Relaxed structures from a DFT study of Mg on Hf's site next to N on O's site in HfZrO4 (Pc); polar orthorhombic phase, Hf and Zr in alternate (001) planes, at a 3-fold site of O

They can include metastable forms, forms that only their symmetry keeps from distorting, and reference structures, such as a clean host or a free molecule. Many lattices were held, and may come from another functional. Learned potentials proposed many of the starting structures, and made any amorphous part.

A supercell with the defect (15 Hf, 1 Mg, 1 N, 63 O and 16 Zr atoms, charge +2, net moment 1 μB), relaxed in r2SCAN:
96
Lattice="10.5309 0 -0.0159 -0.0154 5.0511 10.1562 5.2654 -10.1022 -0.008" pbc="T T T"
Hf 5.429 -8.908 0.022
Hf 10.715 -8.934 -0.014
Hf 8.096 -6.228 -0.004
Hf 13.347 -6.224 0.014
Hf 10.704 -3.88 0.003
Hf 8.069 -1.183 -0.009
O 6.688 -5.249 1.243
O 1.418 -0.234 1.215
O 4.051 0.15 1.231
O 9.327 0.182 1.245
O 11.97 -5.242 1.273
O 4.068 -4.855 1.258
O 9.328 -4.89 1.267
O 6.681 -0.215 1.256
O 11.212 -7.947 1.816
O 8.573 -7.237 1.829
O 5.967 -2.906 1.802
O 11.247 -2.89 1.799
O 3.317 -2.197 1.773
O 8.624 -2.186 1.781
O 6.016 -7.965 1.858
O 13.922 -7.235 1.855
Zr 2.535 1.049 2.398
Zr 5.185 -6.213 2.455
Zr 10.361 -6.247 2.535
Zr 7.76 -3.86 2.518
Zr 5.113 -1.219 2.531
Zr 10.388 -1.167 2.534
Zr 7.743 1.153 2.52
Zr 13.023 -3.888 2.553
O 6.556 -5.278 3.805
O 11.735 -5.249 3.838
O 3.895 -5.063 3.843
O 9.172 -4.786 3.821
O 6.455 -0.182 3.813
O 1.318 -0.107 3.772
O 9.049 0.12 3.767
O 3.858 0.202 3.799
O 9.635 -7.286 4.336
O 7.171 -2.872 4.342
O 4.505 -2.238 4.326
O 12.494 -7.89 4.357
O 12.458 -2.872 4.361
O 9.852 -2.12 4.398
O 5.142 -7.422 4.517
Hf 8.146 -6.054 5.145
Hf 5.45 -3.878 5.071
Hf 10.711 -3.825 5.069
Hf 8.029 -1.171 5.082
Hf 2.786 -1.141 5.067
Mg 10.531 0.654 5.05
Hf 5.439 1.179 5.057
N 6.277 -7.436 5.244
Hf 13.235 -6.182 5.156
O 11.93 -5.209 6.347
O 9.319 -4.851 6.344
O 14.555 -4.82 6.333
O 6.638 -0.178 6.324
O 11.927 -0.204 6.348
O 4.048 0.201 6.312
O 6.671 -5.172 6.377
O 9.229 0.147 6.385
O 0.719 2.289 6.533
O 5.969 2.203 6.838
O 5.928 -2.862 6.871
O 11.199 -2.885 6.91
O 8.564 -2.188 6.886
O 3.302 -2.128 6.908
O 3.294 2.867 6.866
O 8.61 2.902 6.88
Zr 10.363 -6.251 7.636
Zr 12.979 -3.804 7.622
Zr 5.104 -1.178 7.608
Zr 10.342 -1.17 7.617
Zr 2.508 1.112 7.605
Zr 7.746 1.168 7.591
Zr 15.572 -6.123 7.653
Zr 7.722 -3.827 7.666
O 6.446 -5.206 8.905
O 11.737 -5.236 8.887
O 9.093 -4.89 8.888
O 14.369 -4.847 8.881
O 6.497 -0.189 8.879
O 11.75 -0.184 8.902
O 3.845 0.186 8.89
O 9.124 0.202 8.916
O 1.819 2.223 9.291
O 9.787 -2.208 9.437
O 7.15 2.2 9.424
O 4.507 2.825 9.413
O 9.787 2.851 9.384
O 7.159 -2.859 9.473
O 12.44 -2.865 9.473
O 4.54 -2.171 9.469
Hf 5.445 1.168 10.132
Hf 2.776 3.825 10.105

A supercell with the defect (15 Hf, 1 Mg, 1 N, 63 O and 16 Zr atoms, charge +2, net moment 1 μB), relaxed in HSE06:
96
Lattice="10.5309 0 -0.0159 -0.0154 5.0511 10.1562 5.2654 -10.1022 -0.008" pbc="T T T"
Hf 5.425 -8.904 0.028
Hf 10.712 -8.928 -0.004
Hf 8.094 -6.235 0.005
Hf 13.347 -6.231 0.025
Hf 10.7 -3.876 0.008
Hf 8.064 -1.19 -0.002
O 1.428 -0.226 1.212
O 4.058 0.139 1.24
O 9.336 0.17 1.248
O 6.697 -5.243 1.252
O 11.982 -5.232 1.279
O 4.083 -4.869 1.263
O 9.337 -4.904 1.273
O 6.69 -0.204 1.261
O 6.031 -7.954 1.843
O 11.225 -7.93 1.803
O 8.587 -7.258 1.815
O 13.94 -7.254 1.841
O 5.982 -2.89 1.786
O 11.258 -2.878 1.787
O 3.329 -2.215 1.762
O 8.634 -2.203 1.765
Zr 2.536 1.039 2.396
Zr 10.357 -6.25 2.546
Zr 5.19 -6.215 2.461
Zr 7.757 -3.857 2.526
Zr 5.112 -1.224 2.54
Zr 10.384 -1.172 2.535
Zr 7.737 1.154 2.527
Zr 13.02 -3.89 2.56
O 6.544 -5.263 3.806
O 11.72 -5.236 3.84
O 3.88 -5.09 3.842
O 9.16 -4.791 3.823
O 6.439 -0.169 3.813
O 1.31 -0.112 3.763
O 9.034 0.108 3.766
O 3.844 0.19 3.801
O 12.486 -7.878 4.339
O 9.63 -7.288 4.325
O 7.161 -2.859 4.324
O 12.45 -2.867 4.348
O 4.497 -2.252 4.308
O 9.844 -2.126 4.381
O 5.204 -7.451 4.506
Hf 5.451 -3.872 5.083
Hf 10.707 -3.815 5.075
Hf 8.025 -1.175 5.091
Hf 2.782 -1.147 5.073
Mg 10.526 0.641 5.051
Hf 5.434 1.185 5.066
Hf 13.217 -6.18 5.168
Hf 8.151 -6.051 5.16
N 6.299 -7.422 5.257
O 14.56 -4.828 6.336
O 6.643 -0.164 6.328
O 4.052 0.195 6.318
O 6.683 -5.154 6.381
O 11.934 -5.193 6.356
O 9.331 -4.862 6.35
O 11.937 -0.195 6.353
O 9.231 0.132 6.395
O 0.731 2.31 6.527
O 5.981 2.223 6.823
O 11.21 -2.866 6.897
O 5.937 -2.841 6.856
O 8.574 -2.207 6.871
O 3.312 -2.142 6.894
O 3.307 2.857 6.862
O 8.618 2.889 6.861
Zr 10.359 -6.252 7.645
Zr 12.974 -3.798 7.632
Zr 5.095 -1.178 7.614
Zr 10.338 -1.172 7.625
Zr 2.505 1.114 7.611
Zr 7.743 1.169 7.596
Zr 15.562 -6.125 7.658
Zr 7.716 -3.823 7.676
O 6.424 -5.193 8.902
O 11.718 -5.222 8.89
O 9.073 -4.905 8.89
O 14.348 -4.863 8.88
O 6.479 -0.176 8.879
O 11.733 -0.172 8.901
O 3.827 0.174 8.891
O 9.107 0.189 8.92
O 1.812 2.229 9.28
O 4.527 -2.184 9.449
O 9.773 -2.22 9.419
O 7.139 2.211 9.405
O 4.499 2.813 9.4
O 9.776 2.841 9.368
O 12.427 -2.852 9.459
O 7.145 -2.847 9.456
Hf 5.444 1.173 10.139
Hf 2.774 3.813 10.11

A supercell with the defect (15 Hf, 1 Mg, 1 N, 63 O and 16 Zr atoms, charge +2, net moment 1 μB), relaxed in PBEsol:
96
Lattice="10.5309 0 -0.0159 -0.0154 5.0511 10.1562 5.2654 -10.1022 -0.008" pbc="T T T"
Hf 5.429 -8.907 0.022
Hf 10.716 -8.936 -0.015
Hf 8.097 -6.231 -0.004
Hf 13.349 -6.226 0.015
Hf 10.704 -3.881 0.002
Hf 8.069 -1.185 -0.01
O 6.688 -5.25 1.25
O 1.415 -0.237 1.217
O 4.051 0.147 1.235
O 11.969 -5.242 1.281
O 4.068 -4.855 1.265
O 9.326 -4.894 1.273
O 6.68 -0.215 1.262
O 9.326 0.179 1.251
O 11.217 -7.944 1.811
O 8.579 -7.246 1.827
O 13.928 -7.241 1.85
O 5.971 -2.902 1.798
O 11.251 -2.888 1.797
O 3.321 -2.2 1.771
O 8.628 -2.192 1.777
O 6.021 -7.964 1.854
Zr 2.534 1.041 2.394
Zr 5.185 -6.212 2.455
Zr 10.359 -6.246 2.535
Zr 7.756 -3.863 2.516
Zr 5.111 -1.218 2.53
Zr 10.384 -1.168 2.53
Zr 7.739 1.153 2.517
Zr 13.02 -3.889 2.552
O 6.551 -5.272 3.805
O 11.731 -5.248 3.841
O 3.892 -5.067 3.846
O 9.169 -4.783 3.821
O 6.452 -0.183 3.816
O 1.322 -0.115 3.768
O 9.041 0.117 3.765
O 3.857 0.205 3.801
O 12.496 -7.891 4.35
O 9.643 -7.278 4.334
O 7.171 -2.874 4.336
O 4.505 -2.236 4.32
O 12.46 -2.877 4.357
O 9.854 -2.114 4.394
O 5.161 -7.412 4.506
Mg 10.532 0.651 5.049
Hf 8.144 -6.056 5.145
Hf 5.45 -3.878 5.068
Hf 10.709 -3.824 5.067
Hf 8.026 -1.172 5.081
Hf 2.788 -1.142 5.065
Hf 5.441 1.182 5.055
N 6.289 -7.42 5.244
Hf 13.228 -6.18 5.159
O 14.548 -4.816 6.339
O 6.637 -0.176 6.331
O 4.05 0.2 6.318
O 6.665 -5.171 6.385
O 11.923 -5.206 6.355
O 9.315 -4.851 6.352
O 11.929 -0.204 6.359
O 9.224 0.145 6.394
O 0.726 2.298 6.526
O 5.976 2.208 6.836
O 5.932 -2.857 6.865
O 11.201 -2.88 6.907
O 8.568 -2.194 6.882
O 3.306 -2.131 6.906
O 3.3 2.862 6.864
O 8.614 2.899 6.878
Zr 10.357 -6.25 7.633
Zr 12.973 -3.803 7.62
Zr 5.102 -1.178 7.606
Zr 10.336 -1.17 7.618
Zr 2.509 1.109 7.607
Zr 7.741 1.166 7.592
Zr 15.563 -6.116 7.653
Zr 7.718 -3.83 7.664
O 6.443 -5.208 8.908
O 11.735 -5.24 8.889
O 9.091 -4.891 8.891
O 14.365 -4.846 8.885
O 6.495 -0.191 8.882
O 11.748 -0.187 8.906
O 3.844 0.184 8.893
O 9.122 0.201 8.92
O 1.82 2.218 9.286
O 9.786 -2.208 9.43
O 7.151 2.195 9.42
O 4.507 2.824 9.406
O 9.786 2.853 9.379
O 7.16 -2.864 9.467
O 12.44 -2.868 9.468
O 4.541 -2.169 9.461
Hf 5.446 1.167 10.132
Hf 2.776 3.822 10.102

A supercell with the defect (15 Hf, 1 Mg, 1 N, 63 O and 16 Zr atoms, charge +2, net moment 1 μB), relaxed in RPBE:
96
Lattice="10.5309 0 -0.0159 -0.0154 5.0511 10.1562 5.2654 -10.1022 -0.008" pbc="T T T"
Hf 5.433 -8.908 0.014
Hf 13.347 -6.224 0.005
Hf 10.707 -3.88 -0.001
O 6.676 -5.259 1.237
O 1.404 -0.245 1.216
O 4.04 0.162 1.226
O 9.315 0.193 1.242
O 11.956 -5.253 1.272
O 9.315 -4.88 1.264
O 4.053 -4.842 1.258
O 6.668 -0.229 1.252
O 11.2 -7.96 1.835
O 5.956 -2.917 1.824
O 11.238 -2.9 1.823
O 3.307 -2.188 1.792
O 8.617 -2.176 1.8
O 6.001 -7.978 1.879
O 8.553 -7.22 1.859
O 13.907 -7.223 1.874
Zr 5.179 -6.215 2.445
Zr 2.529 1.055 2.396
Zr 10.358 -6.246 2.525
Zr 7.757 -3.864 2.506
Zr 13.021 -3.895 2.547
Zr 5.108 -1.214 2.521
Zr 10.387 -1.16 2.526
Zr 7.741 1.149 2.507
O 6.561 -5.292 3.792
O 11.743 -5.269 3.829
O 3.907 -5.047 3.837
O 9.18 -4.774 3.81
O 6.464 -0.199 3.804
O 1.327 -0.11 3.767
O 9.055 0.132 3.757
O 3.862 0.223 3.794
O 9.648 -7.274 4.345
O 4.525 -2.212 4.342
O 12.513 -7.914 4.371
O 7.195 -2.896 4.359
O 12.483 -2.896 4.378
O 9.88 -2.092 4.421
O 5.109 -7.404 4.52
Mg 10.533 0.649 5.038
Hf 5.444 1.178 5.046
Hf 13.245 -6.191 5.145
Hf 8.139 -6.06 5.127
Hf 5.449 -3.879 5.058
Hf 10.713 -3.828 5.061
Hf 8.031 -1.17 5.073
Hf 2.787 -1.14 5.061
N 6.267 -7.452 5.232
O 11.918 -5.226 6.341
O 9.301 -4.839 6.339
O 14.543 -4.808 6.329
O 6.628 -0.191 6.321
O 11.915 -0.212 6.347
O 4.038 0.211 6.309
O 6.655 -5.186 6.373
O 9.223 0.165 6.381
O 0.713 2.279 6.535
O 5.917 -2.874 6.891
O 11.187 -2.901 6.932
O 8.555 -2.172 6.911
O 3.292 -2.117 6.932
O 5.961 2.19 6.857
O 3.285 2.872 6.875
O 8.606 2.91 6.901
Zr 10.357 -6.249 7.622
Zr 15.572 -6.115 7.641
Zr 12.976 -3.813 7.61
Zr 5.102 -1.175 7.599
Zr 10.342 -1.166 7.609
Zr 2.506 1.109 7.596
Zr 7.744 1.163 7.583
Zr 7.72 -3.833 7.651
O 11.752 -5.257 8.875
O 6.462 -5.223 8.897
O 9.108 -4.873 8.878
O 14.384 -4.829 8.873
O 6.51 -0.205 8.87
O 11.762 -0.198 8.894
O 3.857 0.202 8.882
O 9.137 0.217 8.906
O 1.836 2.206 9.3
O 7.172 2.175 9.443
O 4.526 2.846 9.425
O 9.807 2.87 9.393
O 7.184 -2.885 9.489
O 12.464 -2.89 9.487
O 9.812 -2.183 9.458
O 4.565 -2.144 9.489
Hf 10.703 -3.888 10.131
Hf 8.082 -1.176 10.142
Hf 5.446 1.165 10.124
Hf 2.778 3.83 10.098
Hf 8.057 3.868 10.138
